{"formula": "GeSi3C3Sn", "sg": "P3m1", "xc": "LAK", "density of states within about 0.4 eV of the Fermi level [states/eV per atom]": 0.117}
{"formula": "Mn1 W3(0001) surface", "sg": "R-3m", "case": "slab thickness = 3.6 Å", "xc": "LDA", "surface energy [J/m2]": 3.53}
{"formula": "S1 Te1 Zn2", "sg": "R3m", "xc": "PET-MAD-S 1.6 (machine-learned potential)", "volume [Å³/atom]": 23.9}
{"formula": "S3 Se1 Sn2", "sg": "P1", "case": "Al_Sn center (site 3 of 4), 1/8 substitution", "xc": "PBE+D3(BJ)", "lattice constant a [Å]": 3.699, "lattice constant b [Å]": 6.397, "lattice constant c [Å]": 11.83, "mean distance from the doped site to its 6 nearest neighbours [Å]": 2.471, "change in volume per atom [%]": -4.326}
{"formula": "W3Ge2Si4", "sg": "Fmm2", "case": "(010) surface, 13.9 Å film", "xc": "GGA-PBEsol", "remark": "doubtful: it includes the strain energy of another functional's geometry", "surface energy [J/m2]": 2.13}
{"formula": "As2 Nb3 P2 Ta1", "sg": "Cm", "xc": "GGA-PBE", "density of states within about 0.4 eV of the Fermi level [states/eV per atom]": 0.254}
{"formula": "Pd1 S3 Se3 Ta2", "sg": "Cm", "case": "nanosheet, 1L", "xc": "PBE+D3(BJ)", "energy of formation [eV/atom]": -0.70}
{"formula": "cubic caesium hexafluoroaluminate(110) surface", "sg": "Fm-3m", "case": "slab thickness = 6.5 Å", "xc": "r²SCAN+rVV10", "surface energy [J/m2]": 0.34}
{"formula": "LaFe2AsN", "sg": "Cmcm", "case": "(100) surface, 5.8 Å film", "xc": "GGA-PBEsol", "remark": "doubtful", "work function [eV]": 3.81}
{"formula": "Sc5GaN6", "sg": "C2/m", "xc": "GGA-PBEsol", "lattice constant a [Å]": 16.19, "lattice constant b [Å]": 3.132, "lattice constant c [Å]": 5.446}
{"formula": "ilmenite nickel titanium trioxide(0001) surface", "case": "slab thickness = 13.6 Å", "xc": "MACE-MPA-0 (machine-learned potential)", "surface energy [J/m2]": 1.88}
{"formula": "Ga2PAs", "sg": "P-4m2", "case": "(100) surface, 13.7 Å film", "xc": "GGA-PBEsol", "ionization energy [eV]": 5.02}